r²SCAN gives Pd3InSn2 [Cmcm, no. 63] a N(EF) including spin-orbit coupling of 0.44 per eV per atom.
r²SCAN gives FeRh3Pt2 [P4/mmm, no. 123] a N(EF) including spin-orbit coupling of 1.15 per eV per atom and a binding energy per atom relative to free atoms (SOC included) of 5.19 eV/atom.
r²SCAN predicts that Ca2Au3Sn2 [R-3m, no. 166] has a N(EF) including spin-orbit coupling of 0.32 per eV per atom.
r2SCAN+rVV10 gives Y6P2Te3S [C2/m, no. 12] a N(EF) including spin-orbit coupling of 0.37 per eV per atom.